Calculated properties

NiH(tmeda)Cl adsorbed on Al-terminated NiAl(100), tmeda: tetramethylethylenediamine by rev-vdW-DF2 => longest carbon-nitrogen bond length in the adsorbate 1.50 angstrom, C–C bond length in the adsorbate 1.53 angstrom, length of the Ni–Cl bond in the adsorbed state 2.51 angstrom, length of the Ni–H bond in the adsorbed state 1.69 angstrom